Calculated properties

rev-vdW-DF2 run on O substituting for one Mo atom at a depth of 2.4 Å in Si-terminated Mo3Si(110), O displaced from the lattice site after relaxation (remark: this method missed its lab check on pure metals) finished: substitution energy (O taken from gaseous H2O minus H2, Mo returned to solid Mo) = 2.43 eV, segregation energy (from the like site 4.1 Å deep, negative if this site is favored) = -0.27 eV